DFT results

SrMgBi2 in I4/mmm, (105) surface by r2SCAN => specific surface energy 0.50 J/m^2
CuSi2P3 in Cc, no. 9, (010) surface by r2SCAN => specific surface energy 0.92 J/m^2
Nd2IrAg in P21/m, (20-1) surface by r2SCAN => specific surface energy 0.91 J/m^2
RuCa3NaO6 in R-3c, no. 167, (11-20) surface by r2SCAN => specific surface energy 1.04 J/m^2
Ni4MgSc3 in R-3m, no. 166, (0001) surface, non-spin-polarized by r2SCAN => specific surface energy 1.50 J/m^2
WAl5 in P6322, (11-22) surface by r2SCAN => specific surface energy 1.71 J/m^2
Fe3Ni13 in Im-3m, (111) surface by r2SCAN => specific surface energy 2.23 J/m^2
KBa3Bi4O12 in Pmm2, (021) surface by r2SCAN => specific surface energy 0.69 J/m^2
SnTi2N in P6_3/mmc, no. 194, (10-12) surface by r2SCAN => specific surface energy 1.42 J/m^2
ordered Sr0.5Ca0.5Ga2O4 in Imm2, no. 44, (310) surface by r2SCAN => specific surface energy 1.23 J/m^2
ordered Sn0.2Ge0.8Te0.8Se0.2 in R3m, no. 160, (10-17) surface by r2SCAN+rVV10 => specific surface energy 0.41 J/m^2
Ga2Fe5Si in C2/m, no. 12, (10-2) surface by r2SCAN => specific surface energy 1.70 J/m^2
In2Hg2Na in I4/mmm, no. 139, (110) surface by r2SCAN => specific surface energy 0.39 J/m^2
HgPm4S2 in P6_3/mmc, no. 194, (0001) surface by r2SCAN+rVV10 => specific surface energy 0.94 J/m^2
Zr3Sr4O10 in Fmm2, no. 42, (100) surface by r2SCAN (remark: perhaps lowered by a distortion) => specific surface energy 1.07 J/m^2
In2PtCa in Cmcm, no. 63, (170) surface by r2SCAN+rVV10 => specific surface energy 1.07 J/m^2
A15 Mo3Si in Pm-3n, (111) surface by r2SCAN => specific surface energy 3.05 J/m^2
HgMg2 in Pnma, no. 62, (100) surface by PBEsol => specific surface energy 0.75 J/m^2
Fe6HfGe6 in P6/mmm, no. 191, (10-10) surface by r2SCAN => specific surface energy 1.49 J/m^2
Y3Sb2Te in I4/mmm, no. 139, (110) surface by r2SCAN => specific surface energy 0.54 J/m^2
TaLiO3 in Pnma, no. 62, (010) surface by r2SCAN => specific surface energy 0.70 J/m^2
Ba3ZnAl4 in Pmmn, (100) surface by r2SCAN => specific surface energy 0.62 J/m^2
Sn3Fe2ZnCu6S12 in I-4, no. 82, (110) surface by r2SCAN => specific surface energy 0.57 J/m^2
ScSbTe3 in Pnma, no. 62, (103) surface by r2SCAN+D4 => specific surface energy 0.25 J/m^2
Tl2SiSe3 in P-1, no. 2, (1-11) surface by r2SCAN => specific surface energy 0.13 J/m^2
Mo5W4 in I4/mmm, no. 139, (332) surface by r2SCAN => specific surface energy 3.38 J/m^2
Sc2AlSi2 in P4/mbm, (221) surface by r2SCAN => specific surface energy 1.45 J/m^2
B2 CdSc, (110) surface by r2SCAN => specific surface energy 1.25 J/m^2
TiO2-II in Pbcn, no. 60, (121) surface by r2SCAN => specific surface energy 1.17 J/m^2 [experiment: TiO2 (rutile, P42/mnm): mean surface energy 2.2 J/m² (calorimetry)]
Cd2ZnS3 in Imm2, (100) surface by r2SCAN => specific surface energy 0.46 J/m^2
SnInAgSe4 in I-4, no. 82, (102) surface by r2SCAN+rVV10 (remark: may be polar) => specific surface energy 0.58 J/m^2
GaSc3S in Pnma, no. 62, (103) surface by r2SCAN => specific surface energy 1.26 J/m^2